formula & space group & case & method & remark & result \\
\hline
Ba2MgAgAl4 & C2/m & +1.6% uniaxial strain along [010] & TM & - & calculated band gap 0.0 eV \\
Ir4PtNi & No. 6 & - & DFT-HSE06 & - & net moment 0.4 μB per atom \\
V3MoN2 & No. 156 & - & r2SCAN+rVV10 & - & density of states within about 0.2 eV of the Fermi level 0.607 states/eV per atom \\
SrHOF & No. 186 & - & DFT-PBEsol & - & calculated band gap 4.6 eV \\
FeTiO3 & Pnma & on the lattice of CdTiO3 & DFT-HSE06 & - & calculated band gap 1.8 eV \\
Ta3Ru4Cu & No. 47 & - & mBEEF & - & density of states within about 0.2 eV of the Fermi level 0.308 states/eV per atom \\
manganese aluminum & No. 221 & tetrahedral spin order & DFT-PBEsol & - & volume 13 Å³ per atom \\
CdHgSe2 & P3m1 & - & DFT-PBEsol & - & energy of formation -0.4 eV per atom \\
cadmium pyroarsenate & No. 2 & - & DFT-PBEsol & without LO-TO splitting & top optical phonon 905 cm⁻¹ \\
RuIn2 & No. 123 & - & DFT-HSE06 & - & volume 21 Å³ per atom \\
RuPt2AgCu4 & R-3m & - & DFT-r2SCAN & - & net moment 0.3 μB per atom \\
CsHgCl3 & No. 221 & lattice parameters set to CsPbCl3 values & DFT-PBEsol & - & longitudinal speed of sound in a polycrystal 2.147 km/s; transverse speed of sound in a polycrystal 1.223 km/s; elastic Debye temperature 123.2 K \\